Simulation summary

Formula; Symmetry; Case; Theory; Remark; Result
clean W(110); -; "surface W atom (bonded to 10 W, and to O of the adsorbate; 0.1 Å above the adsorbate-free surface's top heavy atom; one of 2 alike) beside reacted Si(OEt)4 (split into C6H15O3Si (on W) and C2H5O (on W)), coverage 0.88 × 10¹⁴ cm⁻²"; r²SCAN on r²SCAN+rVV10 geometries; other products may be lower; "atoms-in-molecules (AIM) charge on W in the ground state 0.30 e; atoms-in-molecules (AIM) charge on W with the core vacancy present and its charge counted -0.28 e"
clean Rh(111); -; W atom (bonded to 6 F, and to Rh of the surface) of intact adsorbed WF6, coverage 1.01 × 10¹⁴ cm⁻²; r²SCAN on r²SCAN+rVV10 geometries; -; "atoms-in-molecules (AIM) charge on W in the ground state 2.91 e; atoms-in-molecules (AIM) charge on W with the core vacancy present and its charge counted 2.55 e; adsorbate Bader electron gain in the core-hole state (overstates charge transfer) 1.12"
amorphous SiO2 film with W(110) top and bottom electrodes and 1.8 × 10¹⁴ cm⁻² of extra oxygen; -; "W atom (bonded to 1 O at 2.48 Å, 1 Si at 2.53 Å and 9 W at 2.74 to 3.27 Å; in the electrode's outer plane) in a stack"; DFT-r2SCAN; "one small model of the interface; the stack has a lower, rebuilt form"; tungsten net charge from Bader partitioning of the ground-state density 0.19 e
nickel monosilicide (NiSi); Pnma, orthorhombic; W diffusion via vacancies, substitutional on the Ni site, paired with a Ni vacancy, b < a < c setting; DFT-r2SCAN; -; "Bader charge on W in the most stable configuration 0.19 e; m_W, lowest-energy state 0.0 Bohr magnetons; relaxation volume Ω_rel of the lowest-energy state 4.1 Å³; shortest W-Si distance in the lowest-energy state 2.37 Å; shortest W-Ni distance in the lowest-energy state 2.67 Å"
divanadium nitride (V2N); P-31m, trigonal; diffusion of interstitial W; DFT-r2SCAN; -; "q_Bader(W) at the transition state -0.37 e; magnetic moment of W at the transition state 0.0 Bohr magnetons; V_rel (saddle point) 18.9 Å³; shortest W-N interatomic distance at the saddle point 2.18 Å; shortest W-V interatomic distance at the saddle point 2.33 Å"
Ir(111) surface with a 1/4 ML (2×2) oxygen overlayer in fcc hollow sites; -; "W atom (in C4O4W; bonded to 4 C, and to O and 2 Ir of the surface) of reacted W(CO)6 (split into C4O4W (on Ir and O) and 2 × CO (on Ir)), coverage 0.98 × 10¹⁴ cm⁻²"; r²SCAN on r²SCAN+rVV10 geometries; other products may be lower; "atoms-in-molecules (AIM) charge on W in the ground state 1.57 e; atoms-in-molecules (AIM) charge on W with the core vacancy present and its charge counted 1.21 e; adsorbate Bader electron gain in the core-hole state (overstates charge transfer) 1.06"
Ti3SiC2; P63/mmc; W migration by the interstitial mechanism; DFT-r2SCAN; -; "Bader charge on W in the most stable configuration -0.78 e; m_W, lowest-energy state 0.0 Bohr magnetons; relaxation volume Ω_rel of the lowest-energy state 15.6 Å³; shortest W-Si distance in the lowest-energy state 2.37 Å; shortest W-Ti distance in the lowest-energy state 2.56 Å"
2H-WSe2; P63/mmc; interstitial H, 2H polytype, at the measured lattice, charge +1; DFT-r2SCAN; -; "average partial charge from Bader analysis of 3 tungsten atoms 1.9 Å away from the defect center 1.16 e; average partial charge from Bader analysis of 6 selenium atoms 2.6 Å away from the defect center -0.49 e; average partial charge from Bader analysis of 3 tungsten atoms 3.8 Å away from the defect center 1.10 e; average partial charge from Bader analysis of 3 selenium atoms 4.1 Å away from the defect center -0.52 e"
titanium diboride (TiB2); P6/mmm, hexagonal; W replacing Ti; DFT-r2SCAN; -; "W Bader charge 1.12 e; magnetic moment on the W atom 0.0 Bohr magnetons; Ω_rel -0.2 Å³; d_min(W-B) 2.39 Å; d_min(W-Ti) 3.02 Å"
bixbyite indium oxide; -; W–N complex (W_In–N_O), charge +2, on the In site with 6 O at 2.13 to 2.23 Å, atom: W with 1 N at 1.80 Å and 5 O at 1.91 to 2.30 Å, part of the defect; DFT-r2SCAN; -; QTAIM atomic charge of W in the ground state 2.83 e
InGaZnO4; P2/m; N on O's site next to W on In's site, Ga and Zn ordered in rows, charge +2, on the In site with 6 O at 2.17 to 2.23 Å and the O site with 1 Ga at 1.94 Å and 3 In at 2.21 to 2.23 Å, atom: W with 1 N at 1.80 Å and 5 O at 1.95 to 2.35 Å, part of the defect; DFT-r2SCAN; -; QTAIM atomic charge of W in the ground state 2.87 e
ordered Hf0.5Zr0.5O2; Pc, monoclinic; O–W complex (O_i–W_Hf), polar orthorhombic phase, Hf and Zr in alternate (001) planes, charge 0, on the O site with 2 Hf at 2.04 to 2.13 Å and 1 Zr at 2.17 Å, atom: W with 7 O at 1.84 to 2.22 Å, part of the defect; DFT-r2SCAN; -; QTAIM atomic charge of W in the ground state 3.01 e
W_Zr in a-Zr41Si11N48; -; averaged over the different sites; DFT-r2SCAN; a learned potential made the glass; "net Bader charge of W 1.85 e; V_Bader(W) 13.3 Å³; local magnetic moment of W 0.0 Bohr magnetons; first-neighbour distance of the W atom 1.94 Å"
zirconium nitride (ZrN); Fm-3m, cubic; interstitial W atom; DFT-r2SCAN; -; "W Bader charge 0.44 e; magnetic moment on the W atom 0.0 Bohr magnetons; Ω_rel 26.3 Å³; d_min(W-N) 2.02 Å; d_min(W-Zr) 2.28 Å"
molybdenum disilicide (MoSi2); I4/mmm, tetragonal; W diffusion via vacancies, occupying the Mo lattice site, associated with a missing Mo atom; DFT-r2SCAN; a structure wasn't relaxed in its final electronic state; "Bader charge on W in the most stable configuration 0.06 e; m_W, lowest-energy state 0.0 Bohr magnetons; relaxation volume Ω_rel of the lowest-energy state -2.7 Å³; shortest W-Si distance in the lowest-energy state 2.59 Å; shortest W-Mo distance in the lowest-energy state 3.19 Å"
lone tungsten atom on a free-standing one-layer 1T-TiS2 membrane with two S vacancies, one in each face and as near each other as possible; -; where the adatom comes to rest; r²SCAN+rVV10; -; "net Bader charge of W 0.66 e; local magnetic moment on the W atom from Hirshfeld partitioning 0.37 Bohr magnetons; spin moment of the whole cell (N↑ − N↓) 0.08 Bohr magnetons; shortest W–S interatomic distance 2.30 Å; shortest W–Ti interatomic distance 2.44 Å"
titanium aluminum nitride (Ti2AlN); P63/mmc, hexagonal; W replacing Al; DFT-r2SCAN; -; "W Bader charge -2.20 e; magnetic moment on the W atom 0.0 Bohr magnetons; Ω_rel -0.3 Å³; d_min(W-Ti) 2.80 Å; d_min(W-Al) 2.93 Å"
RuTi; Pm-3m; W on Ti's site; DFT-r2SCAN; -; "W Bader charge 0.58 e; magnetic moment on the W atom 0.0 Bohr magnetons; Ω_rel 0.6 Å³; d_min(W-Ru) 2.65 Å; d_min(W-Ti) 3.08 Å"
2H-WS2; P63/mmc; Cl on S's site next to N on S's site, 2H polytype, at the measured lattice, charge 0, atom: W with 1 N at 2.01 Å, 4 S at 2.39 to 2.40 Å and 1 Cl at 2.52 Å, 2.0 Å from the defect; DFT-r2SCAN; -; "QTAIM atomic charge of W in the ground state 1.54 e; shift in the QTAIM atomic charge of W from its value in the defect-free crystal 0.16 e"
an extra W atom in amorphous TaC; -; relaxed from the largest voids, mean over sites; DFT-r2SCAN; a learned potential made the glass; "W Bader charge in the transition state for the lowest-barrier migration hop 0.87 e; volume assigned to tungsten by Bader partitioning at the transition state of the lowest-activation-energy hop 15.5 Å³; local moment on the W atom at the top of the lowest migration barrier 0.0 Bohr magnetons; d_min(W–X), X = any atom, at the lowest-energy-barrier saddle point 2.05 Å"
aluminum (Al); Fm-3m, cubic; cleavage through a sheet of W on Al sites in the (111) plane, W in the uncleaved crystal, W areal density 3.63 nm⁻², i.e. 1 per 4 primitive 2D cells, uncharged cell, interlayer spacing 2.30 Å at the cut; DFT-r2SCAN; -; "W Bader charge -2.96 e; d_min(W-Al) 2.77 Å; expansion perpendicular to the sheet -0.10 Å"
diniobium nitride (Nb2N); P-31m, trigonal; diffusion of interstitial W; DFT-r2SCAN; -; "Bader charge on W in the most stable configuration -0.63 e; m_W, lowest-energy state 0.0 Bohr magnetons; relaxation volume Ω_rel of the lowest-energy state 21.5 Å³; shortest W-N distance in the lowest-energy state 2.32 Å; shortest W-Nb distance in the lowest-energy state 2.39 Å"
one W atom on free-standing pristine monolayer h-BN, at 2% biaxial tension; -; where it lands; r²SCAN+rVV10; -; "net Bader charge of W 0.10 e; local magnetic moment on the W atom from Hirshfeld partitioning 5.51 Bohr magnetons; spin moment of the whole cell (N↑ − N↓) 6 Bohr magnetons; shortest W–N interatomic distance 2.64 Å; shortest W–B interatomic distance 3.00 Å"
Ta; Im-3m; W on Ta's site at the top of the slip by 1/2[1-11] on (110); DFT-r2SCAN; -; "Bader charge of W at the site nearest the fault plane -0.93 e; shortest interatomic distance from W at the site adjacent to the fault plane (closest site) 2.762 Å; tungsten Bader net charge away from the fault (bulk-like site) -0.94 e; nearest-neighbor distance of W far from the fault 2.811 Å; relaxation volume at a bulk-like site far from the fault plane -2.5 Å³"
W interstitial in a-Ti47N33O20; -; relaxation started from the biggest holes in the network, averaged over sites; DFT-r2SCAN; a learned potential made the glass; "W Bader charge in the transition state for the lowest-barrier migration hop 0.92 e; volume assigned to tungsten by Bader partitioning at the transition state of the lowest-activation-energy hop 16.7 Å³; local moment on the W atom at the top of the lowest migration barrier 0.0 Bohr magnetons; d_min(W–X), X = any atom, at the lowest-energy-barrier saddle point 1.98 Å"
single W atom on freestanding 1H-phase WSe2 monolayer with two Se vacancies on opposite faces at nearest sites; -; where the adatom comes to rest; r²SCAN+rVV10; -; "net Bader charge of W 0.20 e; local magnetic moment on the W atom from Hirshfeld partitioning 0.00 Bohr magnetons; spin moment of the whole cell (N↑ − N↓) 0 Bohr magnetons; closest W-W contact 2.42 Å; shortest W–Se interatomic distance 2.78 Å"
one W atom on free-standing graphene with a single C vacancy, at 6% biaxial tension; -; where it lands; r²SCAN+rVV10; -; "net Bader charge of W 1.41 e; local magnetic moment on the W atom from Hirshfeld partitioning 1.51 Bohr magnetons; spin moment of the whole cell (N↑ − N↓) 2 Bohr magnetons; shortest W–C interatomic distance 1.95 Å"
lone W atom on a substrate-free pristine 1T-PtSe2 single layer; -; where the adatom comes to rest; r²SCAN+rVV10; -; "net Bader charge of W 1.42 e; local magnetic moment on the W atom from Hirshfeld partitioning 1.02 Bohr magnetons; spin moment of the whole cell (N↑ − N↓) 2 Bohr magnetons; shortest W–Pt interatomic distance 2.35 Å; shortest W–Se interatomic distance 2.40 Å"
amorphous Al2O3 film with W(110) top and bottom electrodes and 6.2 × 10¹⁴ cm⁻² of extra oxygen; -; "W atom (bonded to 3 O at 2.05 to 2.38 Å and 8 W at 2.63 to 3.29 Å; in the electrode's outer plane) in a stack"; DFT-r2SCAN; "one small model of the interface; the stack has a lower, rebuilt form"; tungsten net charge from Bader partitioning of the ground-state density 0.70 e
tantalum carbide (TaC); Fm-3m, cubic; diffusion of interstitial W; DFT-r2SCAN; -; "Bader charge on W in the most stable configuration 0.77 e; m_W, lowest-energy state 0.0 Bohr magnetons; relaxation volume Ω_rel of the lowest-energy state 27.9 Å³; shortest W-C distance in the lowest-energy state 1.98 Å; shortest W-Ta distance in the lowest-energy state 2.27 Å"
OH-terminated amorphous HfO2 (6.7 OH nm⁻²); -; W atom (bonded to 6 F, and to O of the surface) of intact adsorbed WF6, coverage 0.84 × 10¹⁴ cm⁻²; r²SCAN on r²SCAN+rVV10 geometries; "one small patch, and a learned potential made the glass; partly dissociated, with a bond stretched by over 18%; a bond of the surface opens; less sure, as electrons probably drifted into a level that the hole pulls down"; "atoms-in-molecules (AIM) charge on W with the core vacancy present and its charge counted 3.13 e; adsorbate Bader electron gain in the core-hole state (overstates charge transfer) 0.47"
an extra W atom in amorphous TiN; -; relaxed from the largest voids, mean over sites; DFT-r2SCAN; a learned potential made the glass; "W Bader charge in the transition state for the lowest-barrier migration hop 0.98 e; volume assigned to tungsten by Bader partitioning at the transition state of the lowest-activation-energy hop 15.6 Å³; local moment on the W atom at the top of the lowest migration barrier 0.0 Bohr magnetons; d_min(W–X), X = any atom, at the lowest-energy-barrier saddle point 2.00 Å"